First-principles data

SrCa2Pd8Pt (R-3m) was studied in r²SCAN, where its R at λ = 450 nm equals 53 %, its R at λ = 550 nm equals 60 %, its R at λ = 633 nm equals 62 % and its R at λ = 650 nm equals 62 %.
Within r2SCAN+rVV10, Y3Sb2Se (Immm) is found to have a plasma frequency of 3.87 eV, a root-mean-square Fermi velocity of 7.54 ×10⁵ m/s, a product of resistivity and mean free path of 25.1 ×10⁻¹⁶ Ω m², an ωp,min of 3.65 eV, an ωp,max of 4.09 eV and a ρλ product along the best axis of 23.2 ×10⁻¹⁶ Ω m².
orthorhombic La2 Rh4 Sb3 (Cmce, #64) was studied in r²SCAN, where its average volume per atom equals 20.6 Å3/atom.
FeAl2Br8 (C2/m) was studied in r2SCAN+U+rVV10, where its hole effective mass at 20° from [10−1] equals 3.2 m_e, its hole eff. mass (b direction) equals 8.7 m_e and its hole effective mass at 20° from [101] equals 20 m_e.
orthorhombic ordered HfAsTe0.5S0.5 (Imm2, #44) was studied in r²SCAN, where its mean Bader charge on hafnium atoms equals 1.82 e, its mean Bader charge on arsenic atoms equals -0.87 e, its mean Bader charge on tellurium atoms equals -0.76 e and its mean Bader charge on sulfur atoms equals -1.14 e.
Within r²SCAN, Sr4TlSn3 (Pmm2) is found to have an E_form of -0.74 eV atom⁻¹.
Within r²SCAN, Zr6AlAs2 (P-62m) is found to have a modulus of rigidity of 67.0 GPa, a modulus of elasticity of 170 GPa, a lateral contraction ratio ν of 0.27, a D_calc of 6.56 g/cc, a K of 123 GPa and an AU of 0.13.
Sn6PoSe5 (C2/m) was studied in r2SCAN+rVV10, where its mean Bader charge on tin atoms equals 0.85 e, its mean Bader charge on polonium atoms equals -0.54 e and its mean Bader charge on selenium atoms equals -0.91 e.
Within r2SCAN+rVV10, rhombohedral Cr1 Na3 Sc3 Te8 (R-3m, #166) is found to have a net magnetization of 0.17 μ_B/atom.
Within r2SCAN+U, trigonal Al1 Ba2 F11 Fe2 (P32, #145) is found to have a net magnetization of 0.17 μ_B/atom.
Within HSE06, Na3Li2IO6 (C2/m) is found to have a theoretical Eg of 4.22 eV.
Within r2SCAN shifted to the HSE06 gap, rhombohedral ordered Ta0.5Nb1.5P3O12 (R3, #146) is found to have a refractive index n (λ → ∞) of 2.43, an optical permittivity ε_opt of 5.89, a RI at 589 nm of 1.51, a birefringence Δn at long wavelengths of 0.577, a birefringence Δn at 589 nm of 0.464 and an energy at which direct absorption first reaches 1 per micrometre of 0.78 eV.